Calculated properties

compound, system, method, remark, result
the aqueous cleavage of the Si-C bond of Si(OH)3-CH3 (a cluster model of a low-k organosilicate) by acid hydrolysis with H3O⁺, "2 further explicit waters, etchant at 1 mol/L, dissociative path", ωB97M-V/SMD//B3LYP-D4, "this method missed its lab check; probably too high, as the hydronium must stay beside the bond", "Gibbs energy barrier at 25 °C (largest rise from the reactants or any minimum reached first) 164.0 kJ/mol; log10 of the Eyring rate per bond in s⁻¹ (25 °C, 1 mol/L of etchant) -15.9; log10 of the second-order Eyring rate constant per bond in L mol⁻¹ s⁻¹ (25 °C, dilute limit) -15.9"
neutral hydrolysis of the Si-O bond of Si(CH2OH)(OH)2-OSiH3 in water (cluster model of a low-k film or silane monolayer), "microsolvated by 3 additional waters, in pure water, associative channel", ωB97M-V/SMD//B3LYP-D4, this method missed its lab check, "Gibbs energy barrier at 25 °C (largest rise from the reactants or any minimum reached first) 81.2 kJ/mol; log10 of the Eyring rate per bond in s⁻¹ (25 °C, in pure water) -1.4"